| crystal | system | method | remark | minimum E_seg with respect to an equivalent bulk NiAl site (negative if bound) [eV] |
|---|---|---|---|---|
| symmetric Σ5 [001] tilt grain boundary on the (310) plane of CsCl-type NiAl containing Ti in place of Ni | 1.29 solute atoms per nm² | GGA-PBEsol | not checked against measurements | -1.54 |